Computed values

Calculations on (cyclopentadienyl)tris(dimethylamido)hafnium adsorbed on a full inhibitor layer of acetic acid (bound by AcOH + OH* → C2H3O2* + H2O; 6.7 per nm²), less one molecule per cell, on amorphous HfO2 with 6.7×10¹⁴ OH/cm² (1.19 nm² cell) with transition-state theory on ωB97M-V//r2SCAN+rVV10 (remark: not checked against measurements; a better pose may have been missed; one patch of a glass that a learned potential made; with estimated vibrations) yield an Ea(molecular desorption, 250 °C) in the Arrhenius rate law of 0.79 eV, a common logarithm of k_des in s⁻¹ for the molecularly adsorbed species leaving intact at 150 °C of 9.7, a common logarithm of k_des in s⁻¹ for the molecularly adsorbed species leaving intact at 250 °C of 11.5 and a common logarithm of k_des in s⁻¹ for the molecularly adsorbed species leaving intact at 350 °C of 12.7. Calculations on a Zn atom (bonded to 4 O; 3.58 Å from the defect) at interstitial H (charge -1; as a hydroxyl; nearest metals Ga at 2.2 Å, Zn at 2.4 Å, Ga at 2.4 Å, In at 2.9 Å and Ga at 3.0 Å) in amorphous-phase InGaZnO4 with HSE06 on r2SCAN geometries (remark: such values missed their lab check; a learned potential made the glass; metals trap two of the electrons, and in HSE06 such forms are almost never as stable as charge +1; includes a lasting rearrangement of the glass) yield a C_Q(⁶⁷Zn) of -15.1 MHz. Calculations on H in place of one Cu atom 2.1 Å below the Cu(111) surface (H sits at the side of the vacancy, whose formation is included) with rev-vdW-DF2 (remark: this method missed its lab check on pure metals; metastable, as the impurity lies lower away from the site) yield a substitution energy (H taken from gaseous ½ H2, Cu returned to solid Cu) of 1.19 eV and a solute segregation energy (zero at the corresponding site 4.1 Å deep, negative where this site is more stable) of -0.10 eV. Calculations on the gas-phase ion-pair formation e⁻ + InH2(NHtBu) → InH2⁻ + NHtBu⁺ (rearranged) + e⁻ with CCSD(T)//ωB97X-D3(BJ) (remark: not checked against measurements) yield a thermochemical threshold at 0 K of 6.75 eV. With PBE0-D3(BJ)//ωB97X-D3(BJ), we obtain for the gas-phase dissociative electron attachment e⁻ + HfF4(PH3) → HfF3(PH3) + F⁻ (remark: not checked against measurements) a thermochemical threshold at 0 K of 3.55 eV. Calculations on the gas-phase ion-pair formation e⁻ + BH(OMe)2 → BH(OMe)⁺ + OCH3⁻ + e⁻ with ωB97M-V//ωB97X-D3(BJ) (remark: not checked against measurements) yield a thermochemical threshold at 0 K of 10.58 eV. Calculations on polar orthorhombic HfO2 (space group 29) with cation-site Pb at 9.38% and compensating O vacancies on 4.69% of the O sublattice (stress-free, one quasi-random Hf29Pb3O61 cell, uniform polarization reversal with the polar and spacer layers swapping roles) with HSE06 on r2SCAN+rVV10 geometries (remark: not checked against measurements) yield an energy barrier to polarisation reversal, ΔEb of 57.6 meV per formula unit. Calculations on an O atom (bonded to 2 Ga and 1 Zn at 1.83 to 2.00 Å) in a-InGaZnO (In:Ga:Zn = 1:3:2) (defect-free, quenched sample 4) with r2SCAN with semicore states (remark: such values missed their lab check; a learned potential made the glass) yield an oxygen-17 quadrupolar coupling C_Q of 5.66 MHz. With HSE06-D3//r2SCAN+rVV10, we obtain for HCl on the bare dimer-reconstructed (100) surface of diamond, (2×1) with symmetric dimers (coverage 0.99 per nm², reacted: split into Cl (on C) and H (on C), 1 Cl-H bond opened) (remark: the same calculation in r2SCAN+rVV10 missed its lab check; other products may be lower) a reactive adsorption energy from the gas (negative if exothermic) of -2.79 eV. With r2SCAN, we obtain for an In atom (bonded to 5 O; 2.57 Å from the defect) at interstitial H (charge +1; as a hydroxyl; nearest metals In at 2.6 Å, In at 2.7 Å, Zn at 2.9 Å, In at 3.2 Å and In at 3.3 Å) in amorphous In-Ga-Zn oxide (In:Ga:Zn = 4:2:3) (remark: not checked against measurements; a learned potential made the glass; without the cell's charged background, about 0.2 eV higher per unit of positive charge; with the core hole its sign may differ) an initial-state In 1s core-level binding energy shift relative to the In average in the defect-free film of 0.73 eV and a change in the atom's initial-state In 1s binding energy on introducing the defect of 0.45 eV. Calculations on an O atom (bonded to 1 In, 1 Ga and 1 Zn; 2.59 Å from the defect) at interstitial H (charge -1; as H on metal; nearest metals Ga at 1.8 Å, In at 2.0 Å, Ga at 2.8 Å, Ga at 3.0 Å and Ga at 3.2 Å) in a-InGaZnO (In:Ga:Zn = 2:3:1) with r2SCAN (remark: not checked against measurements; a learned potential made the glass; usually not the lowest form at this charge; without the cell's charged background, about 0.2 eV higher per unit of positive charge; with the core hole its sign may differ) yield an initial-state O 1s core-level binding energy shift relative to the O average in the defect-free film of -0.27 eV and a change in the atom's initial-state O 1s binding energy on introducing the defect of -0.41 eV. Calculations on the reaction O(surface) + F2(g) → 2 F(surface) + 1/2 O2(g) on rearranged form of fluorinated β-Ga2O3(010), with terminal F and bridging F, after replacing 1.5 O per nm² by 2 F each (1.37 nm² cell) with r2SCAN+rVV10 (remark: not checked against measurements) yield an integral reaction energy at this coverage, averaged from zero coverage of -4.21 eV. Calculations on electron-impact cracking of WHCl4 gas to WCl4⁺ + H + 2e⁻ with r2SCAN-D4//ωB97X-D3(BJ) (remark: not checked against measurements) yield a thermochemical threshold at 0 K of 9.89 eV. With rev-vdW-DF2 on r2SCAN+rVV10 geometries, we obtain for Zn adatom on a free-standing 1H-MoSe2 monolayer with a V_Se2 column vacancy (top and bottom Se of the same column missing) (remark: the same calculation in r2SCAN+rVV10 missed its lab check) a −ΔE_ads at the most stable site, relative to the free atom of 0.25 eV, an energy of the transition state for crossing the sheet, with the free atom as zero of 2.21 eV, an energy relative to an adatom on the pristine sheet at its deepest site of -0.10 eV and a relative energy of the pass-through transition state (zero: adatom on pristine sheet) of 2.36 eV. Calculations on an O atom (bonded to 1 Ga and 2 Zn; 3.25 Å from the defect) at an O vacancy holding one H (charge -1; as H on metal; the missing O was bonded to 1 Ga and 2 Zn; nearest metals Ga at 1.9 Å, Zn at 2.0 Å, Zn at 2.5 Å, Zn at 3.5 Å and Zn at 3.6 Å) in a-InGaZnO (In:Ga:Zn = 1:1:4) with HSE06 on r2SCAN geometries (remark: such values missed their lab check; a learned potential made the glass; metals trap two of the electrons, and in HSE06 such forms are almost never as stable as charge +1; includes a lasting rearrangement of the glass) yield an oxygen-17 quadrupolar coupling C_Q of 5.50 MHz. With r2SCAN+rVV10, we obtain for the reaction F(g) → F(surface) on F-covered Al(110) at a coverage of 6.7 F atoms/nm², starting from the clean surface (0.90 nm² cell) (remark: this method missed its lab check; a rebuilt layer, which a real surface needn't reach) an integral reaction energy at this coverage, averaged from zero coverage of -5.67 eV.